Simulation summary

According to r2SCAN on HSE06 geometries, the Hf-C pair (Hf_Si–C_Si) in beta-Si3N4 [P6_3/m] (charge +1, spin 1/2, about C1 symmetry, nucleus: Si with 4 N at 1.73 to 1.74 Å, 1.73 Å from the atom with the most spin) (remark: the isotropic part lacks core polarization) has a Fermi-contact hyperfine coupling a for silicon-29 of 29.7 MHz and a ²⁹Si anisotropic HFCC A_aniso (A∥ = A_iso + 2A_aniso) of 0.66 MHz.

At the DFT-r2SCAN level, an In atom (with a share of the trapped electrons; neighbours O at 2.15, 2.19, 2.20 and 2.57 Å; nearest metal In at 2.93 Å; 1.46 Å from the defect) at an O vacancy (charge 0; the missing O was bonded to 2 In and 1 Ga; nearest metals In at 1.5 Å, In at 2.0 Å, Ga at 2.1 Å, Ga at 3.2 Å and Zn at 3.4 Å) in amorphous InGaZnO_x (In/Ga/Zn molar ratio 2/1/2) (remark: such values missed their lab check, which had only other elements; a learned potential made the glass; the sign means little, as η is near 1) shows an indium-115 quadrupolar coupling C_Q of -236 MHz and a quadrupolar asymmetry of 0.95.

At the DFT-PBEsol level, a random distribution of silicon vacancies in hexagonal Ti5Si3 [P6_3/mcm] (defect site fraction 6.2/100 overall, 17% on Si sites, spin-polarized with FM initial guess) (remark: relaxed without spin) shows a density ρ of 4.38 g/cc and a relative volume difference from the pristine crystal with the same number of sites (uncertain by 0.5 percentage points or more) of -2.7 %.

According to r2SCAN with HSE06 band edges, the N interstitial in cubic MgZn3Se4 [P-43m] (chemically ordered alloy, growth conditions giving the lowest formation energy, Δμ(N) = -1.03 eV with respect to elemental N) (remark: a lower state may be missing; an unsure finite-size correction; not checked against measurements) has a formation energy in the -3 charge state with the Fermi level at the valence band maximum of 12.25 eV.

At the RPBE//rev-vdW-DF2 level, the CNH2* → CNH* + H* step on the (001) face of Al/Cu-terminated η2-CuAl, indexed with b < c < a shows an intrinsic activation energy of the surface step, from the adsorbed reactant of 1.33 eV.

At the BEEF-vdW on rev-vdW-DF2 geometries level, an ordered monolayer of the amine C10H6F17N (R-NH2 → RNH2*, R = 1H,1H,2H,2H-perfluorodecyl) on clean palladium (111) surface (molecular coverage 3.05 nm⁻², 1 per periodic cell) (remark: this kind of calculation missed its lab check; r2SCAN+rVV10's magnetism here may be an artefact; such changes were mostly too negative) shows a ΔΦ of -0.88 eV.

At the r2SCAN+rVV10 level, the band of the symmetric C-H stretch of CH3 bonded to N (6 modes per cell) at the reacting site after the step Ge-H* + Hf(NMe2)4 → Ge-Hf(NMe2)3* + HNMe2 on H-passivated Ge(111) surface with one H bonded to each top-layer Ge (1.2 nm² surface cell) (remark: not checked against measurements; the product may have lower forms) shows an out-of-plane IR intensity per cell of 69 km/mol.

According to r2SCAN+rVV10//rev-vdW-DF2, the Langmuir–Hinshelwood step Co(tmeda)(CH3)Cl* + H* → Co(tmeda)Cl* + CH4* on Co(0001) (tmeda: tetramethylethylenediamine) (remark: this method puts whole depositions too far uphill; a pose with a barely broken bond is lower) has a reaction energy with each species adsorbed separately of -0.26 eV.